Simulation summary

crystal, system, theory, remark, C_Q (e²qQ/h) of ¹⁷O [MHz], asymmetry ηQ of the quadrupole coupling tensor
a-InGaZnO4 at a low density of 5.24 g/cm³, "O atom (bonded to 2 In and 1 Ga at 1.89 to 2.18 Å), melt-quench model no. 3, without defects", r2SCAN, such values missed their lab check; a learned potential made the glass, 4.74, 0.47